First-principles data

When P on the Ni site at the (111) twin boundary in MnP-type NiSi (substitutional at the most compressed Ni site, one solute per 1.14 nm²) is calculated with r2SCAN (remark: not checked against measurements), the impurity segregation energy with respect to a substitutional lattice site in bulk NiSi (negative if bound) is -0.25 eV.